crystal & system & method & remark & segregation energy from the 6th to the 3rd atomic layer, negative if favorable [eV] \\
\hline
clean GaN (10$\bar{1}$0) facet & neutral O atom on N's site, 1.32 nm² cell & rev-vdW-DF2//r2SCAN+rVV10 & r2SCAN+rVV10 missed its lab check; the dopant has lost some of that site's bonds; the reference has a trapped carrier, so it depends on that one's depth & -0.60 \\